First-principles data

## SiC (P63mc), 4H polytype, in shear on (11-20) along [0001], other stresses relaxed
RPBE results
remark: not checked against measurements; in r2SCAN an instability sets in before the peak
engineering shear strain at peak shear stress: 40.2 %

## Si(100)-(2×1) passivated with one H per dimer atom (two per dimer) at an adsorbed HCl coverage of 0.8 per nm², removal of one surface atom as SiH2(g), simulation cell with a 1.18 nm² cross-section parallel to the surface
rev-vdW-DF2//r2SCAN+rVV10 results
remark: not checked against measurements; a rebuilt layer, which a real surface needn't reach; an upper bound
lowest-energy removal cost among the sites examined, any ligands taken off the surface: 4.36 eV

## the aqueous cleavage of the Si-Si bond of SiH(SiH3)2-SiH3 (a cluster model of silicon) by F⁻, 3 further explicit waters, etchant at 1 mol/L, direct path with no adduct
ωB97M-V/SMD//B3LYP-D4 results
remark: this method missed its lab check
ΔE‡_elec(gas) contribution to ΔG‡ (25 °C): -3.1 kJ mol⁻¹
continuum solvation contribution to ΔG‡ at 25 °C: 65.3 kJ mol⁻¹
ΔZPVE term in ΔG‡ (25 °C): 0.8 kJ mol⁻¹
thermal enthalpy part of the Gibbs energy barrier at 25 °C: 2.0 kJ mol⁻¹
entropic component of the activation free energy (−TΔS, 25 °C): 50.2 kJ mol⁻¹

## missing oxygen atom in amorphous In-Ga-Zn oxide with In, Ga and Zn in the atomic ratio 3:2:1, N = 174 atoms, sample 7
HSE06 + transition-state theory with r2SCAN prefactors results
remark: a learned potential made the glass; not checked against measurements
log₁₀(D / cm² s⁻¹) at 100 °C for EF = E_CBM, including trapping at q = 0: -16.4
log₁₀(D / cm² s⁻¹) at 200 °C for EF = E_CBM, including trapping at q = 0: -13.3
log₁₀(D / cm² s⁻¹) at 300 °C for EF = E_CBM, including trapping at q = 0: -11.3
log₁₀(D / cm² s⁻¹) at 400 °C for EF = E_CBM, including trapping at q = 0: -10.0

## a-InGaZnO4, O atom (bonded to 2 In and 2 Zn; 3.81 Å from the defect) at interstitial H (charge +1; as a hydroxyl; nearest metals Zn at 2.2 Å, In at 2.5 Å, In at 2.6 Å, Ga at 2.6 Å and In at 2.7 Å)
r2SCAN results
remark: not checked against measurements; a learned potential made the glass; without the cell's charged background, about 0.2 eV higher per unit of positive charge; with the core hole its sign may differ
initial-state O 1s core-level binding energy shift relative to the O average in the defect-free film: -0.24 eV
initial-state O 1s core-level shift (CLS) from the same atom's binding energy in the pristine structure: 0.14 eV

## Si–Si bond cleavage by aqueous OH⁻ at the (100)-like SiH(OH)-Si edge site of the H-terminated Si10 cage cluster, 3 added explicit waters, c(etchant) = 1 mol/L, along the associative path
ωB97M-V/C-PCM//B3LYP-D4 results
remark: this method missed its lab check
ΔG of the product complex vs. separated reactants (25 °C): -84.6 kJ mol⁻¹

## α-Al2O3 (R-3c), C on Al's site next to Cl on O's site, charge +2
r2SCAN results
average net Bader charge of 2 oxygen atoms at a distance of 1.2 Å from the defect centre: -1.37 e
Bader charge on a single O atom at 1.6 Å from the defect centre: -1.37 e
Bader charge on a single O atom at 2.5 Å from the defect centre: -1.67 e
average net Bader charge of 2 oxygen atoms at a distance of 2.8 Å from the defect centre: -1.67 e
average net Bader charge of 2 aluminum atoms at a distance of 2.8 Å from the defect centre: 2.50 e
average net Bader charge of 2 oxygen atoms at a distance of 3.1 Å from the defect centre: -1.63 e

## an extra N atom in amorphous WN, in one cell, at the most stable site, with nearby atoms W 1.99, W 1.99, W 2.07, W 2.23 Å away, without zero-point energy
RPBE on rescaled r2SCAN geometries results
remark: not checked against measurements; a learned potential made the glass
solution energy E_sol at the lowest-energy site (per atom, referenced to N2 gas): -0.09 eV

## Hf0.75Zr0.25O2:Ga (Pca2₁, 6.25% cation-site substitution, 1.56% of O sites vacant for charge balance), zero stress, single Hf23Zr7Ga2O63 SQS, single domain, axis 1 ∥ long axis, axis 3 ∥ P (fluorite reference)
r2SCAN+rVV10 results
remark: not checked against measurements
piezoelectric charge coefficient (d33): -1.6 pm/V
piezoelectric charge coefficient (d31): -3.8 pm/V
piezoelectric charge coefficient (d32): -2.3 pm/V
piezoelectric charge coefficient (d15): -4.2 pm/V
piezoelectric charge coefficient (d24): 9.8 pm/V
d33,f (clamped film, along c): -3.34 pm/V

## an O vacancy holding one H in amorphous In-Ga-Zn oxide (In:Ga:Zn = 1:3:6), mean over sites
DD-PBE0 results
remark: a learned potential made the glass; not checked against measurements; leaves out levels buried in the valence band, so may be too shallow; some of its traps are shallow in r2SCAN, and may ionise in a larger cell
filled KS defect level referenced to the conduction-band minimum, charge -1: -2.06 eV

## amorphous SiO2 with 4.1 OH/nm², reaction O-H* + O-Hf(NEt2)3* → (O)2Hf(NEt2)2* + HNEt2 (later ligand exchange; following O-H* + Hf(NEt2)4 → O-Hf(NEt2)3* + HNEt2; the grafted Hf is bonded to one O of the surface), cell cross-section 1.45 nm² parallel to the surface
r2SCAN+rVV10 results
remark: one patch of a glass that a learned potential made
TS distance between the H and N atoms that become bonded: 1.45 Å
TS distance between the Hf and O atoms that become bonded: 2.54 Å
R(O-H) in the transition-state geometry, bond broken: 1.10 Å
R(Hf-N) in the transition-state geometry, bond broken: 2.14 Å
lower bound on the imaginary frequency of the transition state: 308 cm-1

## a shorted capacitor of wurtzite Al0.67Sc0.33N (0001) between Ir(110) electrodes, 8 cation planes thick, ordered alloy with zigzag chains of the rarer cation, fcc Ir strained to fit the film, abrupt single-domain model, planes counted from the interface that the polarization points away from
r2SCAN+rVV10 results
remark: not checked against measurements
average atoms-in-molecules (AIM) charge per cation in cation layer 7: 2.22 e
average atoms-in-molecules (AIM) charge per cation in cation layer 8: 2.16 e

## SiCl2CH3* → SiClCH3* + Cl* on the Si-terminated NiSi2(111) surface
rev-vdW-DF2 results
breaking Si-Cl bond distance at the TS: 2.32 Å
ν‡ (magnitude of the imaginary frequency, fixed slab): 85 cm-1
q_ads(TS), net Bader charge: -0.16 e
ZPE correction to the forward barrier: -0.02 eV

## Si–N scission reaction between F⁻ and a water-solvated silicon nitride cluster (Si(NH2)2(OH)-NHSiH3), 3 added explicit waters, c(etchant) = 1 mol/L, along the associative path
r2SCAN-D4/SMD//B3LYP-D4 results
remark: this method missed its lab check
ΔG of the product complex vs. separated reactants (25 °C): 3.0 kJ mol⁻¹

## gas-phase reaction TaCl4(NEt2) → TaHCl4 + EtN=CHMe
transition-state theory on PBE0-D3(BJ) results
remark: not checked against measurements; the saddle lies below the separated products
log10 k∞ (s⁻¹) at 200 °C: -7.1
log10 k∞ (s⁻¹) at 300 °C: -3.6
log10 k∞ (s⁻¹) at 400 °C: -1.0

## gaseous CCl2I⁻, anion of: dichloroiodomethyl radical
ωB97M-V//ωB97X-D3(BJ) results
spin multiplicity of the lowest electronic state: 1